{"compound": "hydrogen-terminated germanium (100) (2×1, one hydrogen per dimer atom) compared to amorphous SiO2 with 4.1 OH groups per square nanometer", "system": "initial uptake of SiCl4 with no inhibitor, gas-phase precursor at a pressure of 10 Pa", "method": "transition-state theory on HSE06-D3(BJ)//r2SCAN+rVV10 (no better than guessing on published processes)", "remark": "r2SCAN+rVV10 missed its lab check on sticking probabilities; first steps on ideal surfaces, not a film's selectivity; one patch of a glass that a learned potential made; the limits are for a further step that takes 1 s or no time; the reference surface relaxed to a lower form; the slab has a lower form; this approach missed its lab check on selectivity", "log10(uptake rate on H-terminated Ge / uptake rate on SiO2) at 400 °C (lower bound)": -4.9, "log10(uptake rate on H-terminated Ge / uptake rate on SiO2) at 500 °C (lower bound)": -4.1, "log10(uptake rate on H-terminated Ge / uptake rate on SiO2) at 600 °C (lower bound)": -3.5, "upper limit at 400 °C of log10(uptake rate on H-terminated Ge / uptake rate on SiO2)": -2.6, "upper limit at 500 °C of log10(uptake rate on H-terminated Ge / uptake rate on SiO2)": -2.1, "upper limit at 600 °C of log10(uptake rate on H-terminated Ge / uptake rate on SiO2)": -1.7}